{"compound": "trigonal SrMgCdH6", "space_group": "P312", "method": "PBEsol", "transverse speed of sound in a polycrystal [km/s]": 2.293, "elastic Debye temperature [K]": 322.8}
{"compound": "orthorhombic LuNbO4", "space_group": "Cmcm", "method": "HISS", "theoretical smallest direct gap [eV]": 6.636}
{"compound": "γ-Si3N4", "system": "ε_biax = +3% in the (111) plane", "method": "sX-LDA", "theoretical smallest direct gap [eV]": 3.746, "energy relative to the unstrained cell [meV/atom]": 38.92, "mean in-plane stress, positive in tension [GPa]": 25.14, "measured": "unstrained Si3N4 (γ, spinel, Fd-3m): band gap = 5.05 eV (direct)"}
{"compound": "tetragonal LaPtGe3", "space_group": "I4mm", "method": "MACE-MPA-0 (machine-learned potential)", "lowest optical phonon at the zone centre (negative if imaginary) [cm⁻¹]": 69.65}